We ran HSE06 on CuHf₂Sb₃ [P4̄m2] and found that its computed band gap is 0.00 eV.
We ran HSE06+D3 on PdO2F2 [P-1] and found that its computed band gap is 2.33 eV.
When Ni₄Mn₃Fe [I4/mmm] is calculated with AM05, the computed band gap is 0.00 eV.
When HfZr₂S₃Se₃ [R3] is calculated with B3LYP, the computed band gap is 1.78 eV.